Simulation summary

[HSE06] molecular H₂ at an interstitial site in a-InGaZnO₄ generated with a cooling rate of 270 K/ps, averaged over sites adjacent to voids, EF at the CBM, relative to H₂ gas (remark: a learned potential made the glass; not checked against measurements): formation energy of intact H₂ in charge state 0 = 0.16 eV
[ωB97X-D3(BJ)] gaseous ReCl4⁺, triplet, cation of: rhenium tetrachloride: ZPE correction = 0.152 eV, lowest harmonic vibrational frequency = 98 cm^-1, ω_max (harmonic) = 483 cm^-1
[r2SCAN] interfacial P in the Ir(111)/Ti-TiN(111) coincidence interface (Ti-terminated TiN), one solute atom per 1.02 nm², with TiN strained 0.8% and 0.8% to fit a 16:13 surface-cell match at 13.9° rotation (remark: this method missed its lab check; an idealized interface, with no sites tried inside the TiN; the conductor would break within itself first): Rice-Wang change in cleavage work per impurity atom (negative when embrittling), impurity left on the Ir side of the cleaved interface = -2.51 eV, segregation-induced change in ideal work of fracture per unit area, solute ending up on the Ir fracture surface = -0.39 J/m^2
[ωB97M-V without VV10//ωB97X-D3(BJ)] gaseous CoF(CO), name: carbonylfluorocobalt: dipole moment μ = 3.35 D
[r2SCAN] H_i near the Si₃N₄/Al₀.₂₅Ga₀.₇₅N interface, both polar faces of Al₀.₂₅Ga₀.₇₅N, 3.6 Å into the Al0.25Ga0.75N from interface 1, the metal face, (0001), of Al0.25Ga0.75N against Si3N4, bonded to 1 N at charge +1, bonded to 1 Al + 2 Ga at charge -1, Fermi level at the VBM of Al0.25Ga0.75N, against H2 molecules (remark: one site in one model; the H stays a proton, with its electrons on the stack's own atoms; not checked against measurements): defect formation energy in charge state 0 = 2.41 eV
[PBEsol on r2SCAN geometries] W [No. 229], γ-line for a rigid shift of 1/2[11̄1] on the (110) plane, 3% tensile strain normal to the plane, including the work done against the constant normal stress (remark: not checked against measurements): unstable stacking fault energy γ_usf with relaxation only normal to the slip plane = 1536 mJ/m²
[harmonic transition-state theory on optB88-vdW//rev-vdW-DF2] SiH₂Cl₂* → SiH₂Cl* + Cl* on Co-precovered Co/Si-terminated CoSi(100) (20.5 Co/nm²), slab cell with a surface area of 1.17 nm² (remark: the same calculation in rev-vdW-DF2 missed its lab check on clean surfaces' barriers; it may split as it lands; the saddle is mainly another motion than the bond's breaking; further bonds break past the saddle): lg(k_fwd/s⁻¹) at 200 °C = 11.8, lg(k_fwd/s⁻¹) at 300 °C = 11.9, lg(k_fwd/s⁻¹) at 400 °C = 11.9
[r2SCAN-D4//ωB97X-D3(BJ)] gas-phase dissociative electron attachment e⁻ + SiMe2(OSiMe3) → SiMe(OSiMe3) + CH3⁻ (remark: not checked against measurements): Eth (thermochemical, 0 K) = 2.55 eV
[HSE06-D3//r2SCAN+rVV10] adsorption system of GeH₄ on hydroxylated Y₂O₃(111) (bixbyite), 3.1 bridging OH nm^-2, non-dissociative adsorption, θ = 0.52 nm⁻² (remark: not checked against measurements): adsorption energy (negative if bound) = -0.51 eV
[r2SCAN] zinc blende GaN with Zn on 8.33% of the cation sites and Ta on 4.17% of the cation sites, stress-free, one quasi-random Ga42Zn4Ta2N48 cell (remark: not checked against measurements): lattice parameter a = 4.524 Å
[RPBE on rescaled r2SCAN geometries] Mo [No. 229], suspended (100)-oriented film, 3 nm in thickness,, 19-atomic-layer-thick film (remark: not checked against measurements): energy per atom relative to the bulk crystal at 0 K = 0.200 eV per atom, surface excess energy based on nominal area at 0 K = 3.02 J/m^2
[r2SCAN] regular Si-Si bond with added H near the interface of Si4O5N2 on Si(001), 1.0 Å from interface 1 on the Si side (remark: one site in one model; the passivant doesn't stay bonded at the defect; not checked against measurements): energy of passivation with H₂ molecules as the source or sink of atoms (EF midway between the Si VBM and CBM, negative if exothermic) = 0.45 eV
[PBEsol (partly with r2SCAN force constants) + T-matrix and Boltzmann transport] alpha-Ga2O3 [R-3c], vacancy on O's site, neutral, 1e20 defects/cm³ (remark: the same calculation in r2SCAN missed its lab check; the change in the bonds probably reaches beyond the atoms calculated; a lower structure may have been missed; this charge state may not be the stable one): mean phonon relaxation rate due to defect scattering at 1.5 THz = 120 ns⁻¹, mean phonon relaxation rate due to defect scattering at 2 THz = 7.0 ns⁻¹, mean phonon relaxation rate due to defect scattering at 3 THz = 40 ns⁻¹, mean phonon relaxation rate due to defect scattering at 4 THz = 56 ns⁻¹, mean phonon relaxation rate due to defect scattering at 6 THz = 82 ns⁻¹, mean phonon relaxation rate due to defect scattering at 8 THz = 96 ns⁻¹
[B3LYP-D4/C-PCM] F⁻ attack on a Si(OSiH₃)₂(OH)-OH cluster representing SiO₂ with Si–O bond rupture in aqueous medium, explicit solvation by 3 further H2O, 1 mol dm⁻³ etchant, by an associative mechanism (remark: this method missed its lab check): ΔG at 25 °C from the lower to the upper of the two points defining the ωB97M-V barrier = 97.4 kJ mol⁻¹
[ωB97M-V/SMD//B3LYP-D4] HF-assisted oxidation by H₂O₂ in water of the Ge-Si bond in a Ge(SiH₃)(OH)₂-SiH₃ cluster representing SiGe, 3 additional explicit water molecules, 1 M preassociated etchant, stepwise oxidation (remark: this method missed its lab check): reactant complex (RC) electronic energy relative to infinitely separated reactants = -43.2 kJ mol⁻¹, electronic energy of the first transition structure (Ge–F formation accompanied by 2 H transfers) measured from the reactants at infinite separation = -15.9 kJ mol⁻¹, first-intermediate (adduct) electronic energy relative to the free reactants = -30.1 kJ mol⁻¹, electronic energy of the second transition state relative to the separated reactants (Si-F forms and Ge-F breaks) = -8.2 kJ/mol, electronic energy of the second intermediate relative to the separated reactants (with the bond whole) = -20.5 kJ/mol, TS3 electronic energy referenced to the free reactants (Ge-Si bond-breaking and H-transfer step) = 2.5 kJ mol⁻¹
[r2SCAN with HSE06 band edges] monoclinic ZrO₂, interstitial As (remark: a lower state may be missing; such peaks were too low in GaN): peak emission energy Eem for hole capture at charge -3 (if radiative) = 2.92 eV
[TASK] a Si dangling bond (backed by two O and one Si) near the interface of SiO2 on Si(110), 1.4 Å into the amorphous SiO2 from interface 1 (remark: one site in one model; shallow levels aren't counted): preferred charge state for a Fermi level at the Si valence-band edge = 1 e, stable defect charge at the n-type limit of the Si gap (EF = E_CBM) = 0.00 e
[HSE06] wurtzite ZnO [P63mc], Zr on Zn's site, in its lowest form at each charge (remark: not checked against measurements): minimum principal component of the elastic dipole tensor, charge state +2, Fermi level at the valence band maximum (positive for expansion) = 7.8 eV, P2 (principal elastic dipole components ordered P1 ≤ P2 ≤ P3, positive = expansive), q = +2, EF = E_VBM = 13.3 eV, largest principal value of the elastic dipole tensor in charge state +2 with the Fermi level at the VBM (positive for lattice expansion) = 13.3 eV
[LAK + Boltzmann transport with a constant relaxation time] monoclinic CoGe, r2SCAN-relaxed structure, b < c < a (remark: the same calculation in r2SCAN missed its lab check on Hall coefficients for a constant mean free path; so anisotropic that a polycrystal's value can lie far from the mean): orientationally averaged weak-field ordinary Hall coefficient at 295 K = 0.205 ×10⁻¹⁰ m³/C
[B2GP-PLYP-D3(BJ)//ωB97X-D3(BJ)] the gas-phase dissociation ZrClI → ZrI + Cl (remark: not checked against measurements; a ground state's spin is unsure): bond dissociation energy (BDE) at 0 K = 5.38 eV
[B2GP-PLYP-D3(BJ)//ωB97X-D3(BJ)] dissociative (e,2e) reaction of gas-phase AlF₂Cl leading to neutral AlFCl and the F⁺ ion (remark: not checked against measurements): Eth (thermochemical, 0 K) = 23.94 eV
[PBEsol ΔSCF on r2SCAN+rVV10 geometries] pristine TiN (100) facet, surface N atom (bonded to 5 Ti, and to Hf of the adsorbate; 0.1 Å above the adsorbate-free surface's top heavy atom) beside intact adsorbed HfCl4, coverage = 0.86/nm2 (remark: its lab check passed, but had no case like this): N 1s XPS peak position on a Fermi-referenced binding-energy scale calibrated with one measured line = 397.89 eV, EB(N 1s) − EB(substrate N 1s) = 0.46 eV
[RPBE//rev-vdW-DF2] H-elimination step SiH₃N(C(CH₃)(NCH₃))(CH₃)(ad) → SiH₂N(C(CH₃)(NCH₃))(CH₃)(ad) + H(ad) on Co(0001) (remark: it probably has a faster way to split; only an estimate, as no saddle converged; a reactant or product has no intact minimum): ETS relative to the gas-phase reactant = 0.30 eV
[HSE06] 4H-SiC, Sb–vacancy defect pair (Sb_Si–V_Si), in the energetically most favorable arrangement on its migration route (remark: a rival form or path lies close; not checked against measurements): relaxation volume of the defect with charge -2, electron chemical potential at the VBM = 11.9 Å3, relaxation volume (charge state -2, electron reservoir at the CBM) = 11.1 Å3
[scalar-relativistic Hartree-Fock] pair of neutral Mn and Xe atoms in vacuum, lowest state found, referenced to the free atoms (remark: not checked against measurements): interatomic potential at 0.7 Å = 669.4 eV, interatomic potential at 0.8 Å = 423.5 eV, interatomic potential at 0.9 Å = 277.5 eV, interatomic potential at 1 Å = 182.2 eV, interatomic potential at 1.1 Å = 121.5 eV, interatomic potential at 1.2 Å = 83.25 eV
[r2SCAN + defect scattering theory] Nb [Im-3m], Cu on Nb's site: specific residual resistivity (dilute limit) = 3.67 μΩ cm per at.%
[r2SCAN + spin-orbit coupling] MoPt2-type Pt₂W, r2SCAN-relaxed structure, a < b < c: ballistic-limit conductance per cross-sectional area, current crossing the (111) plane = 0.992 ×10¹⁵ S/m²
[r2SCAN] HfSiO₄ [No. 141], O-site vacancy, charge +2, atom: O with 2 Si at 1.65 to 1.76 Å and 1 Hf at 2.29 Å, 4.2 Å from the defect: QTAIM atomic charge of O in the ground state = -1.61 e, change in O Bader charge relative to the perfect crystal = -0.13 e
[ωB97M-V//ωB97X-D3(BJ)] the gas-phase dissociative ionization e⁻ + MoMe(CO)3 → Mo(CO)3 + CH3⁺ + 2 e⁻ (remark: not checked against measurements): Eth (thermochemical, 0 K) = 11.49 eV
[PBE0-D3(BJ)//ωB97X-D3(BJ)] gas-phase DEA reaction SiCl₂(CO) + e⁻ → SiCl(CO)⁻ + Cl (remark: not checked against measurements): Eth (thermochemical, 0 K) = 1.93 eV
[r2SCAN + transition-state theory with r2SCAN vibrations] Mo₅Si₃ [No. 140], Si-site vacancy (remark: this method missed its lab check on diffusion in compounds; a lower path may exist): lg D of the defect itself, ⊥ c, 300 °C, D in cm² s⁻¹ = -49.5
[LAK on r2SCAN geometries] non-crystalline In–Ga–Zn oxide with [In]:[Ga]:[Zn] = 1:2:1, O atom (bonded to 1 Ga and 2 Zn; 3.32 Å from the defect) at interstitial H (charge -1; as H on metal; nearest metals Ga at 1.7 Å, In at 2.1 Å, In at 2.4 Å, Zn at 2.8 Å and In at 3.0 Å) (remark: such values missed their lab check; a learned potential made the glass; usually not the lowest form at this charge; includes a lasting rearrangement of the glass): ¹⁷O QCC (C_Q) = 4.88 MHz